First-principles data

| Formula | Space group | Case | Method | Result |
|---|---|---|---|---|
| BaSr2S3 (barium strontium sulfide) | P-3m1 | - | PBE0@PBE | computed direct band gap 4.304 eV |
| Pb2NiWO6 | Fm-3m | +2% uniaxial strain along [001] | DFT-HSE06 | net magnetic moment μ 0.20 Bohr magnetons per atom |
| HfCoNiSi2 | Cmme | - | PET-OMat-S (machine-learned potential) | G_Hill 80.39 GPa; VRH Young's modulus 209.8 GPa; ν (Hill average) 0.304; polycrystalline P-wave velocity 5.732 km/s; polycrystalline shear wave velocity 3.039 km/s; Debye temperature from elastic constants 425.3 K |
| ScPd5 intermetallic | F-43m | - | PET-OMat-S (machine-learned potential) | min. optical phonon freq. at Γ (imag. as negative) -45.93 1/cm |